Computed values

* the reaction CH2CH(CH)O* → CHCH(CH)O* + H* on Rh(100): harmonic transition-state theory on rev-vdW-DF2 (remark: this method missed its lab check on barriers) log10(k1/s⁻¹), forward step, T = 200 °C 7.7, log10(k1/s⁻¹), forward step, T = 300 °C 8.6, log10(k1/s⁻¹), forward step, T = 400 °C 9.3, log10 kb (s⁻¹ per site, unit coverages) at 300 °C 8.1
* CH3OH* → CH2OH* + H* on Mo(110) precovered with 6.2 I/nm², in-plane cell area 1.12 nm²: harmonic transition-state theory on r2SCAN+rVV10//rev-vdW-DF2 (remark: the same calculation in rev-vdW-DF2 missed its lab check on clean surfaces' barriers) log10(k1/s⁻¹), forward step, T = 200 °C 1.7, log10(k1/s⁻¹), forward step, T = 300 °C 3.5, log10(k1/s⁻¹), forward step, T = 400 °C 4.8, log10 kb (s⁻¹ per site, unit coverages) at 300 °C 3.8, log10 of the reactive sticking coefficient at 300 °C, neglecting site blocking by the layer -8.3
* the reaction CH3CH2I* → CH3CHI* + H* on Ru(0001) precovered with 9.8 CO per nm², 1.02 nm² cell: harmonic transition-state theory on r2SCAN+rVV10//rev-vdW-DF2 (remark: the same calculation in rev-vdW-DF2 missed its lab check on clean surfaces' barriers; further bonds break past the saddle) log10(k1/s⁻¹), forward step, T = 200 °C 0.6, log10(k1/s⁻¹), forward step, T = 300 °C 2.6, log10(k1/s⁻¹), forward step, T = 400 °C 4.0
* the reaction Ir(CH2CHCHCH2)(Cp)* → Ir(cyclo[CCHCHCHCH])(CH2CHCHCH2)* + H* on Ir(111) precovered with 5.6 NH per nm², 1.61 nm² cell: harmonic transition-state theory on rev-vdW-DF2 (remark: this method missed its lab check on clean surfaces' barriers; the layer rearranges into a lower form than its reference; the layer has a lower arrangement that the search missed; counts from the reactant's rearranged layer; the top may be too high, as its layer is in a higher form than the reactant's; the search may have missed a lower arrangement of the layer; may be too fast, as any rise to the separated fragments isn't counted) log10(k1/s⁻¹), forward step, T = 200 °C 6.8, log10(k1/s⁻¹), forward step, T = 300 °C 7.8, log10(k1/s⁻¹), forward step, T = 400 °C 8.5